crystal	space group	system	theory	remark	result	experimental value
B4 MgSe	-	-	PBEsol	-	lowest optical-branch frequency at the BZ center (negative for an imaginary mode) 53.79 cm^-1; relative permittivity εr (electronic contribution, averaged over directions) 4.725; directionally averaged long-wavelength refractive index 2.174; birefringence (ne − no) 0.030	MgSe (phase not stated): refractive index 2.44 (at 589 nm); MgSe (rock-salt, Fm-3m): electronic permittivity 5.95
NbSiC2	P3m1	-	PET-OMAD-S (machine-learned potential)	-	lowest optical-branch frequency at the BZ center (negative for an imaginary mode) 39.19 cm^-1	-
tetragonal Sr2HfPbO6	P4/mmm	-	SevenNet-l3i5 (machine-learned potential)	-	lowest optical-branch frequency at the BZ center (negative for an imaginary mode) -77.23 cm^-1	-
trigonal SnSi3O8	P3	-	SevenNet-l3i5 (machine-learned potential)	-	lowest optical-branch frequency at the BZ center (negative for an imaginary mode) -55.58 cm^-1	-
orthorhombic ScNbH2	Pmmm	+2.4% axial strain along [100] at fixed cross-section	MACE-MPA-0 (machine-learned potential)	-	lowest optical-branch frequency at the BZ center (negative for an imaginary mode) 115.7 cm^-1	-
monoclinic HfWO5	Cm	-	PET-OMAD-S (machine-learned potential)	-	lowest optical-branch frequency at the BZ center (negative for an imaginary mode) 68.38 cm^-1	-
hexagonal SiSn	P63mc	biaxially strained by -0.5% in the (0001) plane	LDA	-	lowest optical-branch frequency at the BZ center (negative for an imaginary mode) 44.02 cm^-1	-
SnSi4C5	P3m1	-	PBE	-	lowest optical-branch frequency at the BZ center (negative for an imaginary mode) 101.9 cm^-1; relative permittivity εr (electronic contribution, averaged over directions) 7.647	-
trigonal MnFe2	P-3m1	biaxially strained by -3% in the (0001) plane	r²SCAN	-	lowest optical-branch frequency at the BZ center (negative for an imaginary mode) 164.6 cm^-1	-
monoclinic HfZrN2	C2	-	SevenNet-0 (machine-learned potential)	-	lowest optical-branch frequency at the BZ center (negative for an imaginary mode) 58.19 cm^-1	-
2H-AlP	-	external pressure of 3 GPa	PBEsol	-	lowest optical-branch frequency at the BZ center (negative for an imaginary mode) 91.52 cm^-1; relative permittivity εr (electronic contribution, averaged over directions) 8.393	AlP (F-43m) at ambient pressure: electronic permittivity 7.54
hafnon (HfSiO4)	-	[100] axis strained uniaxially by +3.6%	PBE	-	lowest optical-branch frequency at the BZ center (negative for an imaginary mode) 142.9 cm^-1	-
orthorhombic SiO2	Pna21	[001] axis strained uniaxially by +1.6%	BKS (force field)	doubtful: this method may have relaxed the cell to another structure than the given one	lowest optical-branch frequency at the BZ center (negative for an imaginary mode) -35.52 cm^-1	-
InAlC	F-43m	-	MACE-MPA-0 (machine-learned potential)	-	lowest optical-branch frequency at the BZ center (negative for an imaginary mode) -284.9 cm^-1	-
trigonal Mg2SSe	P3m1	external pressure of 2 GPa	PBE	-	lowest optical-branch frequency at the BZ center (negative for an imaginary mode) 70.01 cm^-1; relative permittivity εr (electronic contribution, averaged over directions) 4.344	-
tetragonal RhCd2	P4/mmm	biaxially strained by +1.6% in the (001) plane	WC	-	lowest optical-branch frequency at the BZ center (negative for an imaginary mode) 81.18 cm^-1	-
hexagonal ZrMoS4	P-6m2	biaxially strained by -1.6% in the (0001) plane	PBE+D3(BJ)	-	lowest optical-branch frequency at the BZ center (negative for an imaginary mode) 26.32 cm^-1	-
rhombohedral InGaAsSb	R3m	-	MACE-MPA-0 (machine-learned potential)	-	lowest optical-branch frequency at the BZ center (negative for an imaginary mode) 43.85 cm^-1	-
BaSnO3	Pm-3m	on the lattice of SrSnO3	PET-OMat-S (machine-learned potential)	-	lowest optical-branch frequency at the BZ center (negative for an imaginary mode) 136.8 cm^-1	-
YGa2N3	P-3m1	-	PET-MAD-S 1.6 (machine-learned potential)	-	lowest optical-branch frequency at the BZ center (negative for an imaginary mode) -111.5 cm^-1	-
BaLa2HfO6	R32	-	MACE-MPA-0 (machine-learned potential)	-	lowest optical-branch frequency at the BZ center (negative for an imaginary mode) -249.6 cm^-1	-
cubic HfPtSi	F-43m	-	rev-vdW-DF2	-	lowest optical-branch frequency at the BZ center (negative for an imaginary mode) 180.7 cm^-1	-
trigonal K3Cl2Br	P-3m1	biaxially strained by -1% in the (0001) plane	CHGNet 0.3.0 (machine-learned potential)	-	lowest optical-branch frequency at the BZ center (negative for an imaginary mode) 58.16 cm^-1	-
tetragonal SrAl2Te4	I422	with the lattice vectors of BaAl2Te4	PBEsol	-	lowest optical-branch frequency at the BZ center (negative for an imaginary mode) 37.22 cm^-1	-
β-CoAl	-	+2.25% axial strain along [001] at fixed cross-section	PBEsol	-	lowest optical-branch frequency at the BZ center (negative for an imaginary mode) 327.1 cm^-1	-
rutile GeO2	P42/mnm	at 4.5 GPa	PBE	doubtful	lowest optical-branch frequency at the BZ center (negative for an imaginary mode) 137.7 cm^-1	-
orthorhombic RuB2	Pmmn	[001] axis strained uniaxially by +2%	PBEsol	-	lowest optical-branch frequency at the BZ center (negative for an imaginary mode) 137.9 cm^-1	-
HfSe2	-	sheet, biaxially strained in plane by -0.8%	LDA	-	lowest optical-branch frequency at the BZ center (negative for an imaginary mode) 95.09 cm^-1	-
ZnGaAlSe4	I-4	at 0.5 GPa	r²SCAN	-	lowest optical-branch frequency at the BZ center (negative for an imaginary mode) 83.05 cm^-1; relative permittivity εr (electronic contribution, averaged over directions) 6.179; directionally averaged long-wavelength refractive index 2.486; birefringence (ne − no) 0.029	-
hexagonal Ir11Ni	P-6m2	external pressure of 2 GPa	PET-OMAD-S (machine-learned potential)	-	lowest optical-branch frequency at the BZ center (negative for an imaginary mode) 28.98 cm^-1	-
GeSe	-	sheet, +2.25% uniaxial strain along a shortest lattice vector	PBE	-	lowest optical-branch frequency at the BZ center (negative for an imaginary mode) 69.81 cm^-1	-
cubic LaB6	Pm-3m	-	MACE-MPA-0 (machine-learned potential)	-	lowest optical-branch frequency at the BZ center (negative for an imaginary mode) 161.4 cm^-1	-